Crystal & Space group & System & Method & Highest spin magnetic moment among all atomic sites [Bohr magnetons] \\
\hline
WMoO$_6$ & P4cc & vanadium-for-W substitution, 1 in 4 & r2SCAN meta-GGA & 0.169 \\